Computed values

| compound | symmetry | case | method | remark | result |
|---|---|---|---|---|---|
| polar Pca2₁ Hf0.5Zr0.5O2 with cation-site Sc and anion-site H fractions of 6.25% and 3.12% respectively | - | stress-free, one quasi-random Hf15Zr15Sc2O62H2 cell, uniform polarization reversal through the tetragonal structure | r²SCAN | the same calculation in r2SCAN+rVV10 missed its lab check; real films switch at far lower fields | intrinsic coercive field from the path's steepest slope (forward) 14.3 MV/cm; intrinsic coercive field from the path's steepest slope (backward) 14.3 MV/cm |
| indium zinc oxide (amorphous, 2 In per 1 Zn) | - | O atom (neighbours Zn at 1.96 Å (which has 4 O), Zn at 2.01 Å (5 O), In at 2.09 Å (5 O), In at 2.52 Å (6 O)), defect-free, quenched sample 2, 1 eV broadening, energy scale calibrated to ZnO's measured peak | LAK with a full core hole on r2SCAN geometries | such values missed their lab check; a learned potential made the glass | onset of the O K-edge absorption (where the cross-section reaches 0.25 Mb) 531.57 eV; centroid of the O K-edge absorption (over 528 to 548 eV) 538.16 eV; peak energy of the O K-edge absorption (the only peak) 534.9 eV |
| bare C54-phase TiSi2(001) | - | surface Ti atom (bonded to 6 Si, and to O of the adsorbate; 0.1 Å below the adsorbate-free surface's top heavy atom) beside reacted Mo(CO)6 (split into C6MoO5 (on Si and Ti) and O (on Si and Ti)), coverage 0.64 per nm² | r2SCAN on r2SCAN+rVV10 geometries | the thin slab distorts; the surface is metastable, as it has a lower form; other products may be lower | Bader charge of Ti (ground state) 1.28 e; Bader charge of Ti (with the core hole, counting its charge) 0.87 e |
| amorphous Al2O3 on amorphous In3GaZn2O8 | - | Zn atom (bonded to 4 O at 1.90 to 2.02 Å; 3.4 Å from the defect's centre; 1.9 Å into the amorphous In3GaZn2O8 from the interface) at an O vacancy with added 2 H (charge +4; 2.3 Å into the amorphous In3GaZn2O8 from the interface) in a stack | HSE06 ΔSCF | atoms' shifts narrowly missed their lab check; one small model of the interface; includes a wider rearrangement of the stack; an unsure alignment; the passivant doesn't stay bonded at the defect; the defect has rebonded away from its first site | core-level Zn 2p binding-energy shift (relative to the mean line inside the amorphous In3GaZn2O8 without the defect) 0.23 eV |
| interstitial H in amorphous HfO2 and amorphous SiO2 layers between TiN(001) electrodes, with O in excess by 1.7 per nm² | - | 4.0 Å from the electrode's outer plane at interface 1 (with the amorphous HfO2), in the amorphous HfO2, 8.6×10¹³ per cm² | LAK | one site in one model | number of Bader electrons that the electrode gains from the defect -0.45; Bader charge of the H atom -0.55 e |
| perovskite SrTiO3 supercell of 8 formula units with 1 Ti replaced by In and another 1 by Nb | - | lowest arrangement found, stress-free, space group P1, pseudocubic axes a ≤ b ≤ c, single domain at 0 K and fixed strain | GGA-PBEsol | the same calculation in r2SCAN+rVV10 missed its lab check; a very soft mode makes the permittivity uncertain along one axis; functionals disagree over twofold along one direction; the cell is polar, so this may be a frozen ferroelectric's response; omits the quantum motion that keeps real SrTiO3 non-polar | lowest principal static permittivity 60.1; middle principal static permittivity 131; highest principal static permittivity 163 |
| indium gallium oxide (amorphous, 1 In per 2 Ga) | - | O atom (bonded to 3 Ga; 3.49 Å from the defect) at an O vacancy holding one H (charge +1; as H on metal; the missing O was bonded to 2 In and 2 Ga; nearest metals Ga at 1.9 Å, In at 2.1 Å, In at 2.3 Å, Ga at 2.5 Å and Ga at 3.7 Å) | r²SCAN | such values missed their lab check; a learned potential made the glass; the structure isn't a minimum in HSE06 | quadrupole coupling C_Q of ¹⁷O 6.16 MHz; field-gradient asymmetry η 0.28 |
| cubic SrTiO3 (Pm-3m) doped with Y on 6.25% of the Sr sites (1.0×10²¹ cm⁻³) | - | periodic array of neutral dopants, at the undoped r2SCAN lattice, no spin-orbit coupling | HSE06 on r2SCAN geometries | this method missed its lab check; forms that distort the whole host were lower | computed change in the band gap (undoped host with as many electrons in jellium) 0.056 eV; optical effective mass (undoped host with as many electrons in jellium) 0.682 m_e; unscreened plasma energy (undoped host with as many electrons in jellium) 1.46 eV |
| slab model of the tetragonal Hf0.5Zr0.5O2 (101) surface (P42/nmc, free-standing, 6 cation layers) | - | indexed on a 3.6 × 3.6 × 5.2 Å cell, Hf and Zr in alternate planes, with 2 H2O taken up on each face, doped with 1 La for Hf and 1 interstitial H per 45 Å² cell, dopants in the middle layers | one-shot HSE06 on r2SCAN+rVV10 orbitals and geometries | not checked against measurements | solution energy (taking up hexagonal La2O3 and H2O and giving off monoclinic HfO2) -0.108 eV per La |
| diamond (carbon) | - | Al at a substitutional site adjacent to S at a substitutional site, in its lowest form at each charge | DD-r2SCAN | - | relaxation volume (charge 0) 18.1 Å³; slope of the formation energy with tensile biaxial strain in the (001) plane (charge 0, minimum over orientations) -1098 meV/%; slope of the formation energy with tensile biaxial strain in the (001) plane (charge 0, maximum over orientations) -867 meV/%; slope of the formation energy with tensile strain under uniaxial stress along [110] (charge 0, minimum over orientations) -724 meV/%; slope of the formation energy with tensile strain under uniaxial stress along [110] (charge 0, maximum over orientations) -364 meV/% |
| WO3 glass | - | reaction W-O + HF → W-F + H-O of one molecule with one W-O bond, at one 1.94 Å bond picked as typical, with the attacked W bonded to 6 O, and the leaving O to 2 W at an angle of 121° to the bond | r2SCAN on r2SCAN+rVV10 geometries | barely checked against measurements; a learned potential made the glass; its cells are open ones, with large voids; probably about 0.2 eV too low, to judge by coupled cluster on molecules; the search is unsure in glasses with a metal; the attacked bond doesn't fully break | transition-state energy (relative to the free gas and the empty glass) 0.74 eV; activation barrier (from the molecule's lowest state beside the bond) 0.98 eV |
| In-Ga-Zn oxide (amorphous, 3:1:1 metal atomic ratio) | - | O atom (bonded to 4 In; 2.73 Å from the defect) at interstitial H (charge +1; as a hydroxyl; nearest metals Ga at 2.4 Å, In at 2.6 Å, In at 2.7 Å, Zn at 2.8 Å and In at 3.0 Å) | HSE06 on r2SCAN geometries | such values missed their lab check; a learned potential made the glass; the sign means little, as η is near 1 | quadrupole coupling C_Q of ¹⁷O 2.16 MHz |
| hydroxylated α-Al2O3(0001), with 5.1 terminal OH and 5.1 bridging OH per nm² | - | recoil ejection of OH from the surface, kick along the outward normal to the group OH as a whole, which has 1 O-Al bond to the surface and whose O lies 0.61 Å below the highest atom, 1.37 nm² cell at 0 K, one trajectory after a recoil of 6.835 eV | r2SCAN molecular dynamics | - | force pulling the OH back (at 6.39 fs) 4.29 eV/Å; force pulling the OH back (at 14.08 fs) 3.29 eV/Å; force pulling the OH back (at 23.03 fs) 2.34 eV/Å; force pulling the OH back (at 36.53 fs) 0.97 eV/Å; force pulling the OH back (at 51.53 fs) 0.54 eV/Å |
| In-Ga-Zn oxide (amorphous, 1:3:6 metal atomic ratio) | - | Ga atom (bonded to 4 O; 3.90 Å from the defect) at an O vacancy holding one H (charge -1; as H on metal; the missing O was bonded to 1 In, 1 Ga and 2 Zn; nearest metals Zn at 1.6 Å, Zn at 1.8 Å, Ga at 2.2 Å, In at 2.3 Å and Zn at 2.6 Å) | r²SCAN | such values missed their lab check; a learned potential made the glass; it may ionize in a larger cell; metals trap two of the electrons, and in HSE06 such forms are almost never as stable as charge +1 | quadrupole coupling C_Q of ⁷¹Ga -7.8 MHz; field-gradient asymmetry η 0.74 |
| the reaction CH3OH* → CH3O* + H* on Mo(110) precovered with 6.2 I per nm² | - | 1.12 nm² cell | harmonic transition-state theory on r2SCAN+rVV10//rev-vdW-DF2 | the same calculation in rev-vdW-DF2 missed its lab check on clean surfaces' barriers | log10 of the forward rate constant in s⁻¹ (200 °C) 10.8; log10 of the forward rate constant in s⁻¹ (300 °C) 11.3; log10 of the forward rate constant in s⁻¹ (400 °C) 11.6; log10 of the backward rate constant in s⁻¹ (300 °C, per site at unit coverages) -1.9 |
| rhodium | Fm-3m | randomly distributed substitutional As on Rh sites, 2.9 per 100 lattice sites | GGA-PBEsol | - | density 12.6 g/cm³; volume change from the perfect crystal with as many sites (uncertain by 0.5 points or more) 0.3 % |
| silicon carbodiimide nitride | Aea2 | Sc replacing C | r2SCAN with HSE06 band edges | less sure for a partly filled d or f shell; an unsure finite-size correction; the host's gap may be too narrow; this method missed its lab check | transition level above valence band (+3/+2) 1.12 eV; transition level below conduction band (+3/+2) 4.65 eV |
| nickel | Fm-3m | in shear on (001) along [110], other stresses relaxed | GGA-PBEsol | - | strain energy (at 1.4% shear strain) 1.0 meV/atom; strain energy (at 3.5% shear strain) 5.9 meV/atom; strain energy (at 7% shear strain) 23.1 meV/atom; strain energy (at 10.5% shear strain) 49.9 meV/atom; strain energy (at 14% shear strain) 84.2 meV/atom |
| layer of SiO2 on top of Si3N4 | - | N atom (bonded to 3 Si at 1.69 to 1.80 Å; 2.8 Å from the defect's centre; 1.5 Å into the amorphous Si3N4 from the interface) at an N dangling bond (backed by two Si) with Se in place of the N (charge 0; 4.2 Å into the amorphous Si3N4 from the interface) in a stack | r2SCAN ΔSCF on HSE06 geometries | atoms' shifts narrowly missed their lab check; one small model of the interface | core-level N 1s binding-energy shift (relative to the mean line inside the amorphous Si3N4 without the defect) -0.08 eV |
| monoclinic HfO2 | P21/c | Ti on Hf's site next to interstitial Li, charge 0, spin 1/2, about C1 symmetry, nucleus: Hf with 7 O at 2.06 to 2.26 Å, 3.39 Å from the atom with the most spin | PBEsol on HSE06 geometries | hardly checked against measurements for such a metal; the isotropic part lacks core polarization | isotropic ¹⁷⁷Hf hyperfine coupling a 8.83 MHz; axial ¹⁷⁷Hf hyperfine coupling b (A∥ = a + 2b) 0.30 MHz |
| scandium nitride | Fm-3m | in shear on (001) along [110], other stresses relaxed | r²SCAN | past the first instability in r2SCAN | stiffness of the softest long-wavelength acoustic wave (at 21% shear strain) 31.8 GPa |
| rutile tin dioxide | P4_2/mnm | Ca replacing Sn, charge 0, spin 1, about C2v symmetry, nucleus: O with 2 Sn at 2.13 to 2.14 Å and 1 Ca at 2.38 Å, with the most spin, mean of 2 alike | DD-PBE0 on HSE06 geometries | - | isotropic ¹⁷O hyperfine coupling a -24.6 MHz; axial ¹⁷O hyperfine coupling b (A∥ = a + 2b) -65.9 MHz; quadrupole coupling eQVzz/h of ¹⁷O -14.3 MHz; net spin on the atom (in its Voronoi cell) 0.904 electrons |
| low-cristobalite SiO2(101) (single-silanol coverage: 4.9 nm⁻²) | - | band of the O-H stretch of weakly hydrogen-bonded OH bonded to Si (the lower in wavenumber of 2 such; 3 modes per cell) at the reacting site before the step O-SiMe3* + AlCl3 → O-AlCl2* + SiMe3Cl (earlier: SiMe3(NMe2) binds at O-H and loses NMe2 as HNMe2), 1.6 nm² cell | r2SCAN+rVV10 | such values missed their lab check in r2SCAN+rVV10 | harmonic wavenumber of the band's lowest mode 3689 cm-1; harmonic wavenumber of the band's highest mode 3697 cm-1 |
| indium zinc oxide (amorphous, 1 In per 1 Zn) | - | O atom (bonded to 3 In; 3.11 Å from the defect) at an O vacancy (charge +2; the missing O was bonded to 1 In and 2 Zn; nearest metals Zn at 2.1 Å, Zn at 2.1 Å, In at 2.5 Å, In at 3.4 Å and Zn at 3.5 Å) | LAK on r2SCAN geometries | such values missed their lab check; a learned potential made the glass | quadrupole coupling C_Q of ¹⁷O 4.96 MHz |
| Si-N bond rupture at SiF2-NH in the SiF2NH(SiH2NH)3 ring by F⁻ in aqueous solution, as a cluster model of SiN_x | - | 3 further explicit waters, etchant at 1 mol/L, associative path | ωB97M-V/C-PCM//B3LYP-D4 | this method missed its lab check; the change with temperature is unreliable; ωB97M-V's Si-N barriers are far below those from measured etch rates | log10 of the Eyring rate per bond in s⁻¹ (80 °C, 1 mol/L of etchant) 2.6 |
| hydroxylated bixbyite In2O3(111) substrate with 3.4 × 10¹⁴ bridging OH groups/cm² | - | C atom (in CH4GaO; bonded to 3 H and Ga) of the adsorbed product of the step O-GaMe2* + H2O → O-GaMe(OH)* + CH4 (earlier: GaMe3 binds at O-H and loses Me as CH4), coverage 0.56 per nm² | r2SCAN+rVV10 | the product may have lower forms | bond length C-H 1.09 Å; bond length C-Ga 1.94 Å; height above the adsorbate-free surface's top heavy atom 2.5 Å |
| In-Ga-Zn oxide (amorphous, 10:1:1 metal atomic ratio) | - | Zn atom (bonded to 4 O; 3.67 Å from the defect) at an O vacancy holding one H (charge +1; as H on metal; the missing O was bonded to 2 In and 1 Ga; nearest metals Ga at 2.0 Å, In at 2.3 Å, In at 2.7 Å, Zn at 3.7 Å and Ga at 3.8 Å) | r²SCAN | not checked against measurements; a learned potential made the glass; without the cell's charged background, about 0.2 eV higher per unit of positive charge; with the core hole its sign may differ | initial-state Zn 1s binding-energy shift (relative to its element's mean in the defect-free film) 0.28 eV; initial-state Zn 1s binding-energy shift (relative to the same atom without the defect) -0.06 eV |
| P21/c monoclinic phase of ZrO2 with Sc dopants on 12.5% of cation sites and Mo co-dopants on 6.25% | - | stress-free, one quasi-random Zr26Sc4Mo2O64 cell | GGA-PBEsol | not checked against measurements | shortest edge of the pseudocubic cell 5.103 Å; middle edge of the pseudocubic cell 5.192 Å; longest edge of the pseudocubic cell 5.268 Å |
| 4H-silicon carbide | P6_3mc | Cl replacing C adjacent to an interstitial H atom, on the hexagonal site of C, net spin 1 μB at charge +1 and 0 μB at charge 0, in a metastable form at charge +1 | DD-r2SCAN | - | mass-weighted displacement ΔQ between the charge states (+1/0) 0.96 amu^½ Å; largest displacement of an atom between the charge states (+1/0) 0.12 Å |
| antipolar Pbca phase of HfO2 with La substituted on 6.25% of the cation sites and 1.56% of the O sites vacant for charge compensation | - | clamped to the polar phase's (111) plane at +2% biaxial strain, in its own lowest orientation, one quasi-random Hf30La2O63 cell | HSE06 on r2SCAN+rVV10 geometries | not checked against measurements | energy relative to the polar Pca21 film -10.3 meV per formula unit |
| In-Ga-Zn oxide (amorphous, 1:3:2 metal atomic ratio) | - | O atom (neighbours Ga at 1.91 Å (which has 4 O), Zn at 1.96 Å (4 O), Zn at 2.11 Å (4 O), In at 2.20 Å (5 O); 2.18 Å from the defect) at an O vacancy (charge +2; the missing O was bonded to 3 Ga and 1 Zn; nearest metals Ga at 2.1 Å, Ga at 2.3 Å, Ga at 2.3 Å, Zn at 2.4 Å and Ga at 3.0 Å), 1 eV broadening, energy scale calibrated to ZnO's measured peak | LAK with a full core hole on r2SCAN geometries | such values missed their lab check; a learned potential made the glass | onset of the O K-edge absorption (where the cross-section reaches 0.25 Mb) 532.01 eV; centroid of the O K-edge absorption (over 528 to 548 eV) 538.57 eV; peak energy of the O K-edge absorption (1st of 3 peaks) 534.2 eV; peak energy of the O K-edge absorption (2nd of 3 peaks) 536.9 eV; peak energy of the O K-edge absorption (3rd of 3 peaks) 544.0 eV |
| indium phosphide | - | Re replacing In, net spin 2 μB at charge +2 and 1 μB at charge +1 | HSE | from an extrapolated curve; such barriers missed their lab check, and real ones can be far lower | classical capture barrier from the configuration-coordinate curves (electron capture at charge +2) 2.02 eV |